Calculated properties

I in place of one Rh atom 0.5 Å below the Si-terminated MnP-type RhSi(011) surface, axes b < a < c, I relaxes off the site by BEEF-vdW on rescaled rev-vdW-DF2 geometries (remark: the same calculation in rev-vdW-DF2 missed its lab check on pure metals) -> substitution energy (I taken from gaseous HI minus ½ H2, Rh returned to solid Rh) 0.80 eV
amorphous SiO₂ with 4.1 F atoms/nm², surface Si atom (bonded to F and 3 O, and to N of the adsorbate; 1.4 Å below the adsorbate-free surface's top heavy atom) beside intact adsorbed pyridine, coverage = 0.69/nm2 by r2SCAN on r2SCAN+rVV10 geometries (remark: one small patch, and a learned potential made the glass; the surface is metastable, as it has a lower form) -> Bader charge of Si (ground state) 3.25 e, Bader charge of Si (with the core hole, counting its charge) 3.43 e
pristine W(110), reaction acetone → C3H5O* + H* (by C-H scission), surface cell area 1.13 nm² by optB88-vdW//r2SCAN+rVV10 (remark: r2SCAN+rVV10 missed its lab check on barriers) -> transition-state energy (relative to the separated reactants) -1.35 eV
MoZn₇ [#225], after r2SCAN structural relaxation by r2SCAN + Boltzmann transport with a constant relaxation time (remark: this method missed its lab check on Hall coefficients for a constant mean free path) -> ordinary weak-field Hall coefficient at 295 K (negative if electron-like) -6.03 ×10⁻¹⁰ m³/C